First-principles data

Compound  Space group  Functional  Result
Al5P3Sb2  R3m  HSE  calculated E_gap 1.00 eV
Ti4W  R-3m  PET-OMat-S (machine-learned potential)  E_form 0.04 eV/atom